formula; theory; remark; result; lab value
film of cubic Co(110) on cubic SrZrO3(110); r2SCAN+rVV10; this method failed a lab check: work of separation; work of separation per unit area 2.06 J/m2; -
film of cubic PbS(100) on rhombohedral NaRhO2(10-14); r2SCAN+rVV10; -; "work of separation per unit area 0.926 J/m2; minimum atom–atom distance between film and substrate 2.48 Å; interface dipole 0.0215 eV"; -
film of orthorhombic TiP2S6(100) on orthorhombic Ta3N5(110); r2SCAN+rVV10; -; "work of separation per unit area 0.263 J/m2; minimum atom–atom distance between film and substrate 2.74 Å; interface dipole -0.369 eV"; -
film of cubic RuTe2(100) on cubic CdTe(100); r2SCAN+rVV10; -; "work of separation per unit area 0.815 J/m2; minimum atom–atom distance between film and substrate 2.76 Å; interface dipole 0.630 eV"; -
film of hexagonal CaAgP(0001) on trigonal CaZn2P2(0001), coincidence cell 2; r2SCAN+rVV10; -; "work of separation per unit area 0.772 J/m2; minimum atom–atom distance between film and substrate 2.28 Å; interface dipole -1.07 eV"; -
F-43m InAs(111)A on Fm-3m Na2Se(111), fit 2; r2SCAN+rVV10; -; "work of separation per unit area 0.528 J/m2; minimum atom–atom distance between film and substrate 2.88 Å; interface dipole 1.69 eV"; -
R-3 MgPdF6(01-12) on C2/m Ca3V2O8(100); r2SCAN+rVV10; -; "work of separation per unit area 1.02 J/m2; minimum atom–atom distance between film and substrate 1.97 Å; interface dipole 0.740 eV"; -
film of hexagonal NbGe2(0001) on cubic LaPd3(111); r2SCAN+rVV10; -; "work of separation per unit area 2.70 J/m2; minimum atom–atom distance between film and substrate 2.44 Å; Φ(NbGe2) − Φ(LaPd3) 0.688 eV"; -
film of cubic Pt(111) on rhombohedral GaF3(0001); r2SCAN+rVV10; this method failed a lab check: work of separation; work of separation per unit area 0.971 J/m2; -
Pb(111) on MgO(110) (rock salt structure); r2SCAN+rVV10; this method failed a lab check: a work of adhesion's change between two substrates; "interface separation energy 0.930 J/m2; work of adhesion (capped at twice the metal surface energy) 0.925 J/m2; Young contact angle θY 8.85 degrees"; Pb on MgO: work of adhesion 0.57 J/m² ((100) face, solid metal particles, ultrahigh vacuum, adsorption calorimetry)
film of hexagonal Nb2AlC(0001) on cubic KZnF3(100); r2SCAN+rVV10; this method failed a lab check: work of separation; work of separation per unit area 2.04 J/m2; -
film of cubic ErSb(100) on cubic RbHgF3(100), coincidence cell 4; r2SCAN+rVV10; this method failed a lab check: work of separation; work of separation per unit area 2.63 J/m2; -